DFT results

crystal	space group	case	theory	remark	isotropic ²⁷Al HFCC [MHz]	²⁷Al anisotropic hyperfine constant b (A∥ = a + 2b) [MHz]
2H-aluminium nitride	-	Mn$_{\mathrm{Al}}$ center, charge +1, spin 3/2, about Cs symmetry, nucleus: Al with 4 N at 1.87 to 1.94 Å, 3.13 Å from the atom with the most spin	PBEsol on HSE06 geometries	the isotropic part lacks core polarization	4.22	0.85
alpha-aluminium oxide	-	N$_{\mathrm{O}}$–Zr$_{\mathrm{Al}}$ pair, charge -1, spin 1/2, about C1 symmetry, nucleus: Al with 6 O at 1.80 to 2.02 Å, 3.21 Å from the atom with the most spin	PBEsol on HSE06 geometries	the isotropic part lacks core polarization	7.36	-0.81
ferroelectric orthorhombic hafnium dioxide	-	Al$_{\mathrm{Hf}}$–Sc$_{\mathrm{Hf}}$ pair, charge -1, spin 1/2, about C1 symmetry, nucleus: Al with 6 O at 1.91 to 2.03 Å, part of the defect, 1.91 Å from the atom with the most spin	hybrid DFT (HSE06)	this charge is never the stable one; the electron may be partly the host's own; the isotropic part lacks core polarization	-30.0	1.07
4H-carborundum	-	Al$_{\mathrm{Si}}$–Be$_{\mathrm{Si}}$ pair, 4H polytype, charge 0, spin 1/2, on the hexagonal site of Si and the quasi-cubic site of Si, about Cs symmetry, nucleus: Al with 4 C at 1.95 to 2.08 Å, part of the defect, 4.46 Å from the atom with the most spin	r2SCAN on HSE06 geometries	the ground state is unsure; may be spin-contaminated; the isotropic part lacks core polarization	2.92	-0.23
ZrSiO4	I41/amd	Al on Si's site next to interstitial H, charge +1, spin 1/2, about C1 symmetry, nucleus: Al with 4 O at 1.68 to 1.81 Å, part of the defect, 1.81 Å from the atom with the most spin	PBEsol on HSE06 geometries	the isotropic part lacks core polarization	-15.0	0.88
hexagonal lanthanum(III) oxide	-	Al$_{\mathrm{La}}$–Zr$_{\mathrm{La}}$ pair, charge 0, spin 1/2, about Cs symmetry, nucleus: Al with 4 O at 1.78 to 1.84 Å, 1 Zr at 3.12 Å and 2 La at 3.23 Å, part of the defect, 3.12 Å from the atom with the most spin	PBEsol on HSE06 geometries	this charge is never the stable one; the isotropic part lacks core polarization	46.1	0.55
sinoite (disilicon dinitride oxide)	-	Al$_{\mathrm{Si}}$–B$_{\mathrm{Si}}$ pair, charge +1, spin 3/2, about C1 symmetry, nucleus: Al with 1 O at 1.67 Å and 3 N at 1.79 to 1.90 Å, part of the defect, 1.89 Å from the atom with the most spin	DD-PBE0 on HSE06 geometries	the isotropic part lacks core polarization	-17.9	0.30